Calculated properties

r2SCAN+rVV10//rev-vdW-DF2 run on SiBr4 adsorbed on Si-terminated C49-TiSi2(021) (axes a < c < b) (remark: the same calculation in rev-vdW-DF2 missed its lab check) finished: adsorption energy (negative if bound) = -0.44 eV, formation energy (against HBr(g), SiH4(g) and H2(g)) = -3.58 eV
r2SCAN+rVV10//rev-vdW-DF2 run on the reaction CH3NH* → CH3* + NH* on W(110) (remark: not checked against measurements) finished: reaction energy (each species adsorbed separately) = -1.68 eV
r2SCAN ΔSCF on r2SCAN+rVV10 geometries run on clean NiAl(110) slab, surface Ni atom (bonded to H, 6 Al and 4 Ni, and to Al of the adsorbate; level with the adsorbate-free surface's top heavy atom) beside intact adsorbed AlHMe2, adsorbed at an areal density of 1.08/nm² (remark: its lab check passed, but had no case like this; partly dissociated, with a bond stretched by over 18%) finished: core-level Ni 2p3/2 binding energy (from the Fermi level, calibrated to one measured line) = 853.27 eV, core-level Ni 2p3/2 binding-energy shift (relative to the substrate's own line) = 0.40 eV, initial-state part of the Ni 2p3/2 shift (relative to the substrate's own line) = 0.46 eV, final-state (screening) part of the Ni 2p3/2 shift (relative to the substrate's own line) = -0.06 eV
B2GP-PLYP-D3(BJ)//ωB97X-D3(BJ) run on gaseous RuCl3Br⁺, doublet, cation of: bromotrichlororuthenium finished: electronic energy of the quartet relative to the doublet = 0.38 eV
r2SCAN+rVV10 with PBEsol's Born charges and ε∞ run on defective SrHfO₃ (perovskite, 8 f.u. cell, 1 Sr vacancy + 1 O vacancy), most favorable arrangement found, cell and ions relaxed, space group Pm, pseudo-cubic axes with a ≤ b ≤ c, monodomain fixed-strain response at 0 K (remark: this method missed its lab check) finished: lowest principal static permittivity = 20.9, middle principal static permittivity = 24.2, highest principal static permittivity = 29.1
r2SCAN+rVV10 run on a-SiCN:H with 21 at.% H (modeled as Si₄₆N₃₂C₂₆H₂₈), reaction Si-N + H2O → Si-OH + H-N of one molecule with one Si-N bond, at one 1.81 Å bond picked as typical, with the attacked Si bonded to 3 N and 1 C, and the leaving N to 3 Si at angles of 113° and 121° to the bond, in the product (remark: the glass is a bond-switching model; other bonds change too) finished: Bader charge of the attacked Si = 3.05 e, Bader charge of the leaving N = -1.95 e, Bader charge of the molecule's O = -1.44 e, Bader charge of the transferred H = 0.44 e
RPBE//rev-vdW-DF2 run on reaction Si2H6* → SiH3SiH2* + H* on Si-terminated tetragonal MoSi2(112) precovered with 4.0 N(CH3)2 per nm², A = 1.24 nm² (remark: not checked against measurements) finished: reaction energy (each species adsorbed separately) = 0.21 eV
r2SCAN meta-GGA run on CdTe, H interstitial, most stable geometry for each charge state (remark: not checked against measurements) finished: relaxation volume (charge -1, Fermi level at the valence band top) = -0.9 Å³, relaxation volume (charge -1, Fermi level at the conduction band bottom) = -13.7 Å³, slope of the formation energy with tensile biaxial strain in the (001) plane (charge -1, Fermi level at the valence band top, minimum over orientations) = -1 meV/%, slope of the formation energy with tensile biaxial strain in the (001) plane (charge -1, Fermi level at the valence band top, maximum over orientations) = 7 meV/%, slope of the formation energy with tensile strain under uniaxial stress along [110] (charge -1, Fermi level at the valence band top, minimum over orientations) = -11 meV/%, slope of the formation energy with tensile strain under uniaxial stress along [110] (charge -1, Fermi level at the valence band top, maximum over orientations) = 18 meV/%
binary-encounter-Bethe (BEB) theory on Hartree-Fock orbitals with an ωB97M-V threshold run on gaseous C2F5CH=CH2, name: 3,3,4,4,4-pentafluoro-1-butene (remark: not checked against measurements) finished: electron-impact ionization rate coefficient (Maxwellian electrons, kT = 2 eV) = 6.4e-17 m³/s, electron-impact ionization rate coefficient (Maxwellian electrons, kT = 3 eV) = 6.9e-16 m³/s, electron-impact ionization rate coefficient (Maxwellian electrons, kT = 5 eV) = 6.2e-15 m³/s, electron-impact ionization rate coefficient (Maxwellian electrons, kT = 10 eV) = 4.6e-14 m³/s
CCSD(T)//ωB97X-D3(BJ) run on reaction of SiCl₄ with (CH₃)₃CNH₂ to form SiCl₃NHC(CH₃)₃ and HCl in the gas phase finished: reaction enthalpy at 298 K = 6.6 kJ/mol
transition-state theory on r2SCAN+rVV10 run on α-cristobalite SiO₂(101) with single silanols (one OH per surface Si) at 4.9 per nm², reaction O-HfCl3* + N2H4 → O-HfCl2(NHNH2)* + HCl (co-reactant's ligand exchange; following O-H* + HfCl4 → O-HfCl3* + HCl; the grafted Hf is bonded to one O and one OH of the surface), surface supercell of 1.63 nm² (remark: this method missed its lab check on barriers; the products lie above the transition state; the saddle may be that of another motion) finished: log10 of the rate of crossing the barrier in s⁻¹ (from the gas at 1 Torr, per free site, 300 °C) = 0.2, log10 of the rate of crossing the barrier in s⁻¹ (from the gas at 1 Torr, per free site, 400 °C) = 0.4, log10 of the rate constant of crossing the barrier in s⁻¹ (from the adsorbed state, 100 °C) = -6.8, log10 of the rate constant of crossing the barrier in s⁻¹ (from the adsorbed state, 200 °C) = -2.4, log10 of the rate constant of crossing the barrier in s⁻¹ (from the adsorbed state, 300 °C) = 0.4, log10 of the rate constant of crossing the barrier in s⁻¹ (from the adsorbed state, 400 °C) = 2.4
r2SCAN meta-GGA run on F on O's site in amorphous In-Ga-Zn oxide (In:Ga:Zn = 1:2:1), at an O site originally bonded to Ga at 1.88 Å, Ga at 1.93 Å, Ga at 1.98 Å (remark: a learned potential made the glass; not checked against measurements; one site in one model) finished: reaction energy of filling the O vacancy (negative if favourable) (from ½F2, charge 0 when empty and +1 when filled, Fermi level at the conduction band minimum) = -5.16 eV, reaction energy of filling the O vacancy (negative if favourable) (from ½F2, charge +2 when empty and +1 when filled, Fermi level at the conduction band minimum) = -4.27 eV
PBEsol (partly with r2SCAN force constants) + T-matrix and Boltzmann transport run on alpha-Ga2O3 in R-3c, H on O's site, charge +1, no free-carrier scattering, 1e20 defects/cm³ (remark: the same calculation in r2SCAN missed its lab check on dopants that give free carriers; the defect's scattering is probably a little low) finished: mean phonon-defect scattering rate from the force-constant change alone (1.5 THz) = 0.92 ns⁻¹, mean phonon-defect scattering rate from the force-constant change alone (2 THz) = 3.5 ns⁻¹, mean phonon-defect scattering rate from the force-constant change alone (3 THz) = 39 ns⁻¹, mean phonon-defect scattering rate from the force-constant change alone (4 THz) = 45 ns⁻¹, mean phonon-defect scattering rate from the force-constant change alone (6 THz) = 51 ns⁻¹, mean phonon-defect scattering rate from the force-constant change alone (8 THz) = 59 ns⁻¹
HSE06-D3(BJ)//r2SCAN+rVV10 run on Si(111), with one H on each top Si atom, etch step (*Si)SiCl3 → *SiCl + SiCl2(g) (SiCl2 leaving), 1.15 nm² cell (remark: r2SCAN+rVV10 missed its lab check on barriers) finished: activation barrier = 1.93 eV, reverse barrier (from the adsorbed products) = 0.21 eV, overall barrier (largest rise from any state to a later one, desorption included) = 2.14 eV
r2SCAN+rVV10 on r2SCAN geometries run on cubic Cu in #225, (111) cleavage with Al replacing Cu atoms at the fracture plane, 1 Al per 4 primitive in-plane unit cells (planar density 4.52 × 10¹⁴ cm⁻²), electrically neutral cell, fracture plane between layers initially 2.06 Å apart (remark: the same calculation in r2SCAN missed its lab check) finished: change in the relaxed work of separation per Al atom (its segregation energy from the crystal to the new surface, negative if it embrittles) = -0.29 eV, relative change in the relaxed work of separation (from the pure crystal's) = -5.7 %
r2SCAN+rVV10 run on M-phase (P21/c) HfO₂ (101) film with 7 layers of metal ions and vacuum on both sides, bare surfaces (remark: not checked against measurements) finished: mean cation Bader charge in cation layer 1 (counted from the surface, mean of both faces) = 2.55 e, mean cation Bader charge in cation layer 2 (counted from the surface, mean of both faces) = 2.64 e, mean cation Bader charge in cation layer 3 (counted from the surface, mean of both faces) = 2.65 e, mean cation Bader charge in cation layer 4 (counted from the surface, mean of both faces) = 2.65 e
ωB97M-V//ωB97X-D3(BJ) run on the gas-phase dissociative electron attachment e⁻ + Al(SiH3)Cl2 → AlCl2 + SiH3⁻ (remark: not checked against measurements) finished: thermochemical threshold energy at 0 K = 1.62 eV
r2SCAN with HSE06 band edges run on monoclinic ScAl₇N₈ in #8, B substituting for N, chemically ordered alloy, 2a site, 4 Al neighbors, mean bond length 1.94 Å (remark: a further charge may be stable) finished: highest stable charge = 4 e, lowest stable charge = -2 e
B2GP-PLYP-D3(BJ)//ωB97X-D3(BJ) run on the gas-phase dissociative electron attachment e⁻ + MgHCl → MgH⁻ + Cl (remark: not checked against measurements) finished: thermochemical threshold energy at 0 K = 4.12 eV
PBEsol + defect scattering theory run on NiSi2 in Fm-3m, Pt on Ni's site (remark: not checked against measurements; the real crystal may never be dilute in its defects) finished: residual resistivity in the dilute limit = 4.17 μΩ cm per at.%
r2SCAN+rVV10//rev-vdW-DF2 run on Ru(CH₃C(CH)C(CH₂)CH₃)/Ru(10-11) (remark: the same calculation in rev-vdW-DF2 missed its lab check) finished: formation energy (against Ru(s), CH4(g) and H2(g)) = 4.79 eV
r2SCAN+rVV10 run on hydroxylated hexagonal La2O3(0001), with 10.0 OH per nm², reaction OH* + aniline → NHPh* + H2O, 1.20 nm² cell (remark: the slab has a lower form; the surface has many forms, and lower ones may exist) finished: zero-point correction to the transition-state energy (relative to the separated reactants) = -0.07 eV
DFT (PBEsol) run on Lu-doped zinc-blende Al₀.₆₇Sc₀.₃₃N (4.17% of cations replaced), σ = 0, single SQS configuration, Al₃₀Sc₁₆Lu₂N₄₈ (remark: not checked against measurements) finished: energy relative to the wurtzite phase = 116.1 meV per formula unit
rev-vdW-DF2 run on reaction CH3C(CH2)CH2* → tmm* + H* on Ru/Si-terminated CsCl-type RuSi(110), tmm: trimethylenemethane finished: C-H distance in the transition state (breaking bond) = 1.57 Å, magnitude of the transition state's imaginary frequency (rigid slab) = 767 cm-1, net Bader charge on the adsorbate in the transition state = -0.77 e, zero-point correction to the forward barrier = -0.13 eV